Calculated properties

## CaMg$_{14}$Hf in #187
r²SCAN results
computed band-gap energy: 0.00 eV

## RbPuGe$_{2}$Br$_{8}$ in #2
HSE results
computed band-gap energy: 2.92 eV